DFT results

| Formula | Symmetry | Functional | Remark | Result | experiment |
|---|---|---|---|---|---|
| AlCrF5 | Immm | r²SCAN+U | - | density 3.45 g/cm³; energy above competing phases 29 meV/atom | - |
| Li2PdCl4 | Cmce | DFT-r2SCAN | - | shear modulus 16 GPa; Young's modulus 40 GPa | - |
| NdFeSi | P4/nmm | DFT-PBEsol | 4f moments left out | magnetic moment 0.00 μB per atom | saturation moment per atom 0.467 μB (PbFCl type) |
| Ti3PdO | I4/mcm | DFT-r2SCAN | the magnetic order is undecided | magnetic moment 0.26 μB per atom | - |